DFT results

According to PBEsol+D3, CsBr3 (R-3m) has a calculated width of the largest electronic gap close to EF of 1.688 eV and a calculated energy separation between the highest filled and lowest empty states of 1.688 eV. At the BLYP level, a (100) slab of KNaMoO2F4 (P4/nmm, #129) (9.0 Å slab) shows an E_vac − E_VBM of 6.31 eV. According to DFT-r2SCAN, a (11-20) slab of Ca2NH (calcium nitride hydride) (R-3m, #166) (3.5 Å slab) has an E_vac − E_CBM of 1.02 eV. According to OFR2, neutral antisite silver on the tellurium sublattice (Ag_Te) in Sc6AgTe2 (P-62m, #189) (simulation box of 27 atoms) has a near-Fermi-level density of states (DOS, window half-width ≈ 0.4 eV) of 1.196 states/eV per atom. At the DFT-r2SCAN level, Re substituting for Sb (site 2 of 3) in SbTe (P-3m1) (1 in 18) (remark: doubtful) shows a net magnetic moment of the simulation cell (spin only) of 0.500 μ_B and a largest local magnetic moment (spin contribution) of 0.282 μ_B. According to optPBE-vdW, a substitutional molybdenum impurity at the vanadium site (Mo_V) in VW2GeSi5 (I4mm, #107) (1/4 substitution) (remark: doubtful: it includes the strain energy of another functional's geometry) has an energy of substitution of -0.07 eV. According to r²SCAN+SOC, a (110) slab of LaPtAs (I41md, #109) (8.9 Å slab) has an E_vac − E_CBM of 3.59 eV. According to DFT-HSE06, a slab cut parallel to the (001) plane of GeO2 (germania) (thickness of about 10 Å, with substitution of the outermost O by S) has a calculated energy band gap of 3.50 eV.